First-principles data

transition-state theory on r²SCAN+rVV10 (no better than guessing on published processes) run on clean germanium (100) with p(2×2) buckled dimers versus amorphous SiO2 with OH groups at a density of 4.1 nm⁻², initial uptake of SiH4 with no inhibitor, precursor pressure at the surface 10 Pa (remark: this method missed its lab check on sticking probabilities; first steps on ideal surfaces, not a film's selectivity; one patch of a glass that a learned potential made; the limits are for a further step that takes 1 s or no time; the slab has a lower form; this approach missed its lab check on selectivity) finished: lower limit of log10 of the uptake rate on bare Ge over that on SiO2 (500 °C) = 5.5, lower limit of log10 of the uptake rate on bare Ge over that on SiO2 (600 °C) = 3.6, upper limit of log10 of the uptake rate on bare Ge over that on SiO2 (500 °C) = 7.0, upper limit of log10 of the uptake rate on bare Ge over that on SiO2 (600 °C) = 6.4